First-principles data

Formula & System & Functional & Remark & C_Q (e²qQ/h) of ¹⁷O [MHz] \\
\hline
amorphous phase of InGaZnO4 (270 K/ps quench) & O atom (bonded to 2 In, 1 Ga and 1 Zn; 2.77 Å from the defect) at an O vacancy (charge 0; the missing O was bonded to 2 In and 1 Zn; nearest metals Zn at 1.7 Å, In at 1.8 Å, In at 2.3 Å, Ga at 3.2 Å and Ga at 3.2 Å) & HSE06 on r2SCAN geometries & such values missed their lab check; a learned potential made the glass & -3.00 \\